Relaxed structures from a DFT study of Te on As's site at the As core of the Frank partial of vacancy type in GaAs (F-43m)

They can include metastable forms and reference structures, such as a clean host or a free molecule. Learned potentials proposed many of the starting structures, and made any amorphous part.

The defect in the dipole's cell (As307Ga308Te, charge +1), relaxed in r2SCAN:
616
Lattice="21.3215 -21.2769 -1.8854 20.0624 21.2769 1.9412 0 0 16.0337" pbc="T T T"
Ga 26.279 -11.035 0.028
As 26.288 -8.579 0.033
Ga 28.534 -7.609 0.007
As 33.069 -7.45 0.03
Ga 7.866 -6.646 0.042
As 28.512 -5.202 0.022
Ga 24.009 -4.542 0.041
As 7.916 -4.174 0.029
Ga 30.556 -3.878 0.035
As 35.281 -3.734 0.049
Ga 10.28 -3.628 -0.031
Ga 3.353 -2.957 0.029
As 24.104 -2.109 0.039
Ga 29.543 -1.696 0.035
Ga 26.366 -1.223 0.022
As 3.495 -0.471 0.041
As 37.71 -0.355 0.049
As 19.105 -18.343 0.091
Ga 21.49 -17.579 0.094
As 21.579 -15.116 0.073
Ga 23.932 -14.334 0.061
Ga 16.943 -14.102 0.077
As 23.964 -11.872 0.05
As 17 -11.637 0.07
Ga 19.344 -10.949 0.065
Ga 12.43 -10.406 0.077
As 19.378 -8.499 0.062
As 12.446 -7.951 0.089
Ga 21.699 -7.753 0.053
Ga 14.815 -7.395 0.058
Ga 35.276 -6.258 0.05
As 21.709 -5.308 0.053
As 14.85 -4.963 0.059
Ga 17.195 -4.331 0.066
Ga 37.64 -2.851 0.055
As 17.25 -1.912 0.088
Ga 19.564 -1.175 0.068
Ga 12.7 -0.599 0.095
Ga 14.957 2.102 0.225
As 12.594 1.74 0.886
Ga 9.433 7.592 1.783
As 7.343 6.194 1.945
As 14.092 7.695 1.929
As 9.523 10.046 1.868
Ga 11.684 11.343 1.909
Ga 27.442 -14.278 2.044
As 27.466 -11.781 2.041
Ga 29.674 -10.613 2.012
As 29.758 -8.153 2.03
Ga 25.147 -7.764 2.04
Ga 31.893 -6.779 2.039
As 25.151 -5.314 2.042
Ga 27.41 -4.384 2.026
As 31.889 -4.272 2.04
As 4.504 -3.837 2.031
Ga 6.892 -3.177 2.03
Ga 34.057 -2.933 2.047
As 27.729 -1.954 2.03
Ga 22.999 -1.248 2.048
As 7.169 -0.659 2.017
As 34.066 -0.307 2.04
Ga 4.81 0.315 2.019
Ga 31.874 0.993 2.03
As 22.992 1.179 2.044
Ga 25.3 1.954 2.032
As 4.971 2.82 2.011
As 32.157 3.475 2.021
Ga 7.37 3.624 2.017
Ga 34.541 4.03 2.023
As 25.305 4.361 2.022
As 18.548 4.523 2.042
Ga 27.65 4.927 2.02
Ga 20.837 5.305 2.025
As 34.65 6.516 2.013
As 27.726 7.36 2.005
As 20.849 7.743 1.993
Ga 30.104 7.863 2.007
Ga 23.164 8.481 1.996
Ga 16.356 8.604 1.963
As 30.125 10.32 1.998
As 23.189 10.924 1.982
As 16.314 11.039 1.95
Ga 25.53 11.604 1.988
Ga 18.623 11.873 1.964
As 25.563 14.052 1.977
As 18.64 14.326 1.955
Ga 20.98 15.106 1.966
As 21.045 17.565 1.958
As 22.679 -18.407 2.102
Ga 17.936 -17.491 2.094
As 25.11 -15.145 2.069
As 18.06 -15.013 2.08
Ga 20.419 -14.276 2.078
As 20.476 -11.814 2.068
As 13.547 -11.337 2.07
Ga 22.81 -11.042 2.057
Ga 15.898 -10.718 2.073
As 22.839 -8.585 2.054
As 15.923 -8.268 2.074
As 8.959 -7.569 2.054
Ga 18.269 -7.624 2.067
Ga 11.309 -6.971 2.063
As 18.296 -5.187 2.071
As 11.325 -4.485 2.07
Ga 20.61 -4.454 2.06
Ga 13.733 -4.125 2.063
As 20.692 -2.018 2.061
As 13.71 -1.726 2.07
Ga 16.089 -1.086 2.081
Ga 38.95 0.454 2.051
As 16.26 1.309 2.097
Ga 18.53 2.092 2.063
Ga 14.207 5.32 2.101
Te 11.562 4.73 2.535
As 12.754 1.468 3.402
As 10.799 7.029 3.723
Ga 12.919 8.32 3.931
As 12.895 10.741 3.925
As 15.151 14.259 3.944
As 17.504 17.601 3.948
As 19.969 20.877 3.949
Ga 26.267 -11.033 4.048
As 26.279 -8.576 4.047
As 12.449 -7.94 4.045
Ga 28.51 -7.578 4.028
As 33.073 -7.458 4.044
As 28.499 -5.181 4.038
Ga 24.013 -4.544 4.049
Ga 30.554 -3.876 4.041
As 35.281 -3.733 4.05
Ga 3.354 -2.961 4.028
Ga 29.542 -1.695 4.017
Ga 26.369 -1.228 4.045
As 3.502 -0.476 4
Ga 1.161 0.397 3.996
As 30.535 0.5 4.038
Ga 35.359 0.515 4.036
As 26.4 1.152 4.045
Ga 21.866 2.019 4.049
Ga 15.053 2.097 4.038
As 35.617 3.046 4.032
Ga 3.745 3.655 3.997
As 28.738 4.118 4.043
As 21.921 4.453 4.037
Ga 31.125 4.479 4.037
Ga 24.228 5.194 4.042
As 31.211 6.936 4.017
Ga 33.574 7.479 4.019
As 24.274 7.623 4.001
As 17.444 7.782 3.988
Ga 26.614 8.276 3.987
Ga 19.743 8.59 3.998
As 26.643 10.709 3.986
As 19.752 11.037 3.976
Ga 29.017 11.247 4
Ga 15.142 11.787 3.955
Ga 22.079 11.798 3.983
As 22.121 14.254 3.973
Ga 24.475 14.966 3.983
Ga 17.471 15.134 3.957
Ga 19.873 18.401 3.958
As 19.106 -18.344 4.101
Ga 21.491 -17.582 4.107
As 21.576 -15.119 4.085
Ga 23.928 -14.338 4.077
Ga 16.942 -14.108 4.082
As 23.957 -11.875 4.064
As 17 -11.643 4.075
Ga 19.344 -10.95 4.072
Ga 12.437 -10.395 4.06
As 19.379 -8.501 4.069
Ga 21.701 -7.755 4.06
Ga 14.813 -7.374 4.083
Ga 7.858 -6.642 4.059
Ga 35.277 -6.257 4.059
As 21.712 -5.31 4.061
As 14.84 -4.936 4.092
Ga 17.191 -4.329 4.076
As 7.899 -4.167 4.062
Ga 37.639 -2.849 4.063
As 24.106 -2.111 4.053
As 17.251 -1.91 4.067
Ga 19.564 -1.169 4.056
Ga 12.712 -0.823 4.137
As 37.709 -0.353 4.053
As 19.566 1.263 4.092
As 8.52 2.584 4.061
As 15.205 4.492 4.109
Ga 17.467 5.35 4.055
Ga 10.267 -3.654 4.176
Ga 8.232 0.078 4.15
Ga 10.981 2.913 4.394
As 10.351 -1.233 4.817
Ga 28.615 1.829 4.8
As 9.588 9.906 5.837
As 7.328 6.151 5.91
Ga 9.507 7.37 5.853
As 14.002 7.533 5.949
Ga 11.688 11.328 5.933
As 27.482 -11.799 6.039
Ga 29.704 -10.652 5.97
As 29.77 -8.178 6.007
Ga 31.89 -6.774 6.042
Ga 27.409 -4.375 6.046
As 31.888 -4.264 6.047
As 4.466 -3.853 6.042
As 27.748 -1.948 6.045
As 34.126 -0.337 6.049
Ga 4.661 0.335 6.032
Ga 31.934 0.872 6.039
Ga 25.225 1.914 6.039
As 4.943 2.82 6.003
As 32.154 3.411 6.029
Ga 7.358 3.601 6.035
Ga 34.526 4.021 6.034
As 25.346 4.343 6.028
Ga 27.675 5.062 6.025
Ga 20.825 5.294 6.045
As 34.648 6.508 6.026
As 27.712 7.459 6.012
As 20.861 7.736 5.999
Ga 30.108 7.882 6.015
Ga 16.263 8.524 5.984
Ga 23.174 8.483 6.003
As 30.133 10.335 6.007
As 23.19 10.923 5.99
As 16.286 10.985 5.963
Ga 25.535 11.584 5.997
Ga 18.598 11.847 5.976
As 25.562 14.037 5.99
As 18.629 14.308 5.964
Ga 20.972 15.097 5.973
As 21.043 17.559 5.962
As 22.686 -18.406 6.116
Ga 17.933 -17.49 6.101
As 25.125 -15.146 6.079
As 18.056 -15.011 6.09
Ga 20.413 -14.275 6.086
Ga 27.476 -14.305 6.057
As 20.473 -11.812 6.077
As 13.536 -11.317 6.077
Ga 22.805 -11.039 6.068
Ga 15.897 -10.731 6.078
As 22.837 -8.582 6.064
As 15.924 -8.287 6.075
Ga 25.144 -7.757 6.052
As 8.973 -7.576 6.06
Ga 18.267 -7.629 6.075
Ga 11.358 -7.098 6.077
As 25.151 -5.308 6.054
As 18.292 -5.195 6.077
As 11.411 -4.669 6.084
Ga 20.605 -4.46 6.065
Ga 13.748 -4.023 6.102
Ga 6.833 -3.179 6.066
Ga 34.072 -2.948 6.055
As 20.664 -2.026 6.067
As 13.862 -1.579 6.146
Ga 22.975 -1.259 6.055
Ga 16.211 -1.041 6.088
As 6.917 -0.648 6.091
Ga 38.958 0.452 6.059
As 22.947 1.168 6.051
As 16.066 1.364 6.141
Ga 18.399 2.106 6.081
As 18.526 4.533 6.078
Ga 13.906 5.09 6.074
As 12.128 3.434 6.438
As 10.384 -1.194 7.343
Ga 28.615 1.831 7.273
As 10.701 6.867 7.861
Ga 12.829 8.211 7.944
As 12.875 10.668 7.939
Ga 26.278 -11.033 8.046
As 26.287 -8.578 8.05
Ga 28.532 -7.607 8.027
As 33.069 -7.452 8.05
As 28.511 -5.201 8.039
As 7.916 -4.176 8.049
Ga 10.279 -3.626 7.986
Ga 3.352 -2.958 8.047
Ga 26.366 -1.222 8.038
Ga 8.335 0.196 7.964
Ga 1.157 0.398 8.035
As 30.534 0.501 8.038
As 26.401 1.157 8.034
As 35.616 3.043 8.038
Ga 3.759 3.654 8.008
As 28.738 4.124 8.012
As 21.931 4.449 8.042
Ga 31.126 4.48 8.018
Ga 24.234 5.192 8.016
As 31.211 6.938 8.018
Ga 33.571 7.494 8.024
As 24.272 7.622 8.013
As 17.452 7.781 7.984
Ga 26.612 8.273 8.033
Ga 19.748 8.586 7.993
As 26.64 10.705 8.012
As 19.751 11.032 7.981
Ga 29.012 11.245 8.01
Ga 15.114 11.762 7.959
Ga 22.077 11.792 7.991
As 15.143 14.246 7.952
As 22.111 14.246 7.981
Ga 24.46 14.954 7.987
Ga 17.465 15.129 7.964
As 17.505 17.6 7.956
Ga 19.878 18.402 7.965
As 19.994 20.88 7.956
As 19.102 -18.344 8.107
Ga 21.485 -17.579 8.11
As 21.575 -15.116 8.089
Ga 23.927 -14.333 8.077
Ga 16.943 -14.102 8.094
As 23.963 -11.872 8.067
As 16.999 -11.637 8.087
Ga 19.343 -10.949 8.082
Ga 12.43 -10.407 8.094
As 19.378 -8.499 8.079
As 12.447 -7.952 8.106
Ga 21.698 -7.753 8.069
Ga 14.815 -7.396 8.076
Ga 7.866 -6.646 8.06
Ga 35.275 -6.259 8.069
As 21.709 -5.308 8.07
As 14.85 -4.965 8.078
Ga 24.009 -4.542 8.058
Ga 17.195 -4.332 8.083
Ga 30.556 -3.877 8.053
As 35.281 -3.735 8.067
Ga 37.639 -2.851 8.072
As 24.104 -2.109 8.056
As 17.25 -1.913 8.106
Ga 29.543 -1.696 8.053
Ga 19.565 -1.175 8.085
Ga 12.706 -0.606 8.11
As 3.494 -0.472 8.06
As 37.71 -0.356 8.065
Ga 35.36 0.513 8.061
As 19.573 1.256 8.055
Ga 21.871 2.016 8.056
As 8.581 2.822 8.05
As 15.118 4.517 8.113
Ga 17.395 5.352 8.078
Ga 14.963 2.112 8.237
Ga 10.706 4.362 8.179
As 12.61 1.727 8.884
Ga 9.464 7.573 9.817
As 14.094 7.655 9.942
As 9.531 10.031 9.895
Ga 11.683 11.34 9.931
Ga 27.443 -14.28 10.046
Ga 29.676 -10.613 10.027
As 29.757 -8.153 10.048
Ga 27.408 -4.382 10.043
As 4.504 -3.836 10.049
Ga 6.893 -3.172 10.049
As 27.728 -1.953 10.047
As 7.171 -0.655 10.038
Ga 4.81 0.316 10.037
Ga 31.874 0.993 10.046
Ga 25.3 1.954 10.049
As 4.964 2.819 10.027
As 32.157 3.475 10.038
Ga 7.366 3.612 10.036
Ga 34.541 4.03 10.04
As 25.307 4.36 10.039
Ga 27.651 4.927 10.036
Ga 20.832 5.305 10.041
As 7.353 6.188 9.958
As 34.65 6.516 10.029
As 27.726 7.36 10.021
As 20.849 7.743 10.01
Ga 30.104 7.863 10.024
Ga 23.164 8.481 10.014
Ga 16.34 8.588 9.98
As 30.125 10.32 10.015
As 23.189 10.924 9.999
As 16.309 11.027 9.967
Ga 25.529 11.603 10.005
Ga 18.616 11.868 9.981
As 25.563 14.051 9.994
As 18.638 14.322 9.972
Ga 20.978 15.104 9.983
As 21.044 17.564 9.975
As 22.673 -18.407 10.117
Ga 17.935 -17.491 10.111
As 25.108 -15.145 10.082
As 18.059 -15.013 10.098
Ga 20.418 -14.276 10.095
As 20.476 -11.814 10.085
As 27.467 -11.781 10.055
As 13.547 -11.338 10.088
Ga 22.809 -11.042 10.073
Ga 15.898 -10.718 10.091
As 22.838 -8.585 10.071
As 15.923 -8.268 10.092
Ga 25.146 -7.763 10.057
As 8.96 -7.57 10.071
Ga 18.269 -7.624 10.084
Ga 11.309 -6.969 10.08
Ga 31.892 -6.779 10.057
As 25.151 -5.313 10.059
As 18.296 -5.187 10.089
As 11.325 -4.484 10.086
Ga 20.61 -4.454 10.077
As 31.889 -4.272 10.057
Ga 13.734 -4.123 10.082
Ga 34.056 -2.933 10.064
As 20.692 -2.018 10.079
As 13.711 -1.727 10.09
Ga 22.998 -1.248 10.065
Ga 16.087 -1.082 10.097
As 34.066 -0.307 10.057
Ga 38.949 0.454 10.068
As 22.992 1.178 10.062
As 16.264 1.311 10.11
Ga 18.53 2.093 10.079
As 18.544 4.523 10.057
Ga 13.998 5.262 10.137
As 11.573 4.745 10.555
As 12.755 1.48 11.391
As 10.847 6.882 11.686
Ga 12.892 8.284 11.918
As 12.891 10.714 11.94
Ga 28.508 -7.575 12.042
Ga 3.352 -2.962 12.044
Ga 29.542 -1.694 12.034
As 3.499 -0.477 12.015
Ga 1.159 0.396 12.012
Ga 15.047 2.105 12.043
As 35.616 3.046 12.049
Ga 3.736 3.655 12.006
As 21.923 4.452 12.049
As 31.211 6.936 12.034
Ga 33.575 7.479 12.036
As 24.274 7.623 12.018
As 17.441 7.78 12.003
Ga 26.614 8.276 12.004
Ga 19.74 8.588 12.015
As 26.643 10.709 12.003
As 19.75 11.035 11.992
Ga 29.018 11.247 12.017
Ga 15.132 11.774 11.969
Ga 22.078 11.797 12
As 15.148 14.25 11.961
As 22.12 14.253 11.989
Ga 24.474 14.967 12
Ga 17.467 15.13 11.973
As 17.502 17.598 11.965
Ga 19.871 18.399 11.974
As 19.967 20.875 11.965
As 19.106 -18.344 12.119
Ga 21.491 -17.582 12.124
As 21.576 -15.119 12.102
Ga 23.928 -14.338 12.091
Ga 16.942 -14.108 12.1
As 23.956 -11.875 12.08
As 17 -11.643 12.092
Ga 19.344 -10.95 12.089
Ga 26.267 -11.034 12.06
Ga 12.437 -10.394 12.077
As 26.279 -8.576 12.064
As 19.379 -8.501 12.087
As 12.449 -7.939 12.061
Ga 21.701 -7.755 12.077
As 33.074 -7.465 12.059
Ga 14.813 -7.373 12.102
Ga 7.859 -6.641 12.075
Ga 35.276 -6.261 12.074
As 21.712 -5.31 12.078
As 28.498 -5.179 12.054
As 14.84 -4.935 12.111
Ga 24.013 -4.544 12.066
Ga 17.19 -4.327 12.094
As 7.9 -4.167 12.078
Ga 30.554 -3.875 12.058
As 35.281 -3.736 12.066
Ga 37.638 -2.85 12.08
As 24.106 -2.111 12.071
As 17.249 -1.908 12.083
Ga 19.563 -1.168 12.073
Ga 26.369 -1.227 12.062
Ga 12.71 -0.802 12.15
As 37.709 -0.354 12.07
As 30.535 0.501 12.055
Ga 35.359 0.515 12.053
As 26.4 1.152 12.063
As 19.565 1.263 12.109
Ga 21.865 2.018 12.067
As 8.553 2.609 12.057
As 28.738 4.118 12.06
As 15.18 4.499 12.091
Ga 31.126 4.479 12.055
Ga 24.229 5.193 12.058
Ga 17.441 5.349 12.057
Ga 10.268 -3.648 12.191
Ga 8.247 0.105 12.16
Ga 11.032 3.061 12.232
As 10.353 -1.227 12.828
Ga 28.614 1.829 12.817
Ga 9.53 7.353 13.786
As 9.59 9.891 13.846
As 7.332 6.154 13.911
As 13.995 7.525 13.949
Ga 11.685 11.318 13.94
Ga 29.702 -10.652 13.967
As 29.769 -8.178 14.019
Ga 4.66 0.335 14.045
As 4.935 2.821 14.009
As 32.154 3.411 14.047
Ga 7.342 3.606 14.006
As 25.346 4.343 14.045
Ga 27.675 5.062 14.042
As 34.648 6.508 14.043
As 27.712 7.459 14.029
As 20.861 7.736 14.015
Ga 30.108 7.882 14.032
Ga 16.257 8.519 13.996
Ga 23.174 8.483 14.02
As 30.133 10.335 14.024
As 23.191 10.923 14.006
As 16.283 10.98 13.978
Ga 25.535 11.584 14.013
Ga 18.595 11.845 13.992
As 25.562 14.037 14.006
As 18.627 14.306 13.98
Ga 20.971 15.096 13.989
As 21.042 17.558 13.979
As 22.69 -18.405 14.132
Ga 17.933 -17.49 14.119
As 25.129 -15.145 14.093
As 18.057 -15.011 14.107
Ga 20.415 -14.276 14.103
Ga 27.48 -14.303 14.06
As 20.474 -11.813 14.094
As 27.482 -11.798 14.053
As 13.536 -11.317 14.094
Ga 22.806 -11.04 14.084
Ga 15.897 -10.732 14.096
As 22.838 -8.583 14.082
As 15.924 -8.287 14.093
Ga 25.145 -7.758 14.069
As 8.974 -7.576 14.077
Ga 18.267 -7.629 14.092
Ga 11.359 -7.097 14.093
Ga 31.89 -6.775 14.053
As 25.151 -5.309 14.071
As 18.292 -5.194 14.094
As 11.411 -4.667 14.099
Ga 20.605 -4.46 14.083
Ga 27.409 -4.375 14.063
As 31.888 -4.265 14.062
Ga 13.746 -4.016 14.118
As 4.467 -3.851 14.057
Ga 6.834 -3.175 14.078
Ga 34.071 -2.948 14.071
As 20.663 -2.026 14.084
As 27.747 -1.948 14.063
Ga 22.975 -1.259 14.072
Ga 16.208 -1.038 14.104
As 6.919 -0.641 14.092
As 34.126 -0.337 14.066
Ga 38.958 0.452 14.076
Ga 31.934 0.872 14.056
As 22.946 1.168 14.068
Ga 25.225 1.914 14.057
Ga 18.393 2.106 14.098
Ga 34.526 4.02 14.052
As 18.528 4.532 14.073
Ga 13.906 5.083 14.066
Ga 20.826 5.294 14.054
As 13.858 -1.569 14.161
As 16.057 1.366 14.153
As 12.138 3.403 14.356
Ga 28.615 1.831 15.29
As 10.385 -1.195 15.354
Ga 10.605 4.361 15.922
As 10.667 6.872 15.852
Ga 12.828 8.197 15.94
Ga 8.334 0.177 15.97
As 8.543 2.824 16.039
Ga 3.765 3.656 16.022
As 28.737 4.124 16.029
Ga 31.126 4.48 16.035
Ga 24.232 5.192 16.032
As 31.211 6.938 16.035
Ga 33.571 7.494 16.041
As 24.272 7.622 16.03
As 17.451 7.782 15.998
Ga 26.612 8.273 16.05
Ga 19.749 8.587 16.009
As 12.87 10.659 15.951
As 26.64 10.706 16.029
As 19.752 11.033 15.997
Ga 29.012 11.245 16.026
Ga 15.112 11.758 15.973
Ga 22.078 11.793 16.007
As 15.141 14.243 15.968
As 22.112 14.247 15.997
Ga 24.461 14.956 16.004
Ga 17.464 15.128 15.98
As 17.504 17.599 15.972
Ga 19.878 18.402 15.981
As 19.993 20.88 15.973
Ga 1.158 0.398 16.051
As 30.534 0.5 16.055
Ga 35.36 0.513 16.078
As 26.401 1.157 16.051
As 19.57 1.257 16.071
Ga 21.869 2.016 16.073
As 35.616 3.043 16.056
As 15.154 4.505 16.087
As 21.929 4.45 16.056
Ga 17.427 5.352 16.081
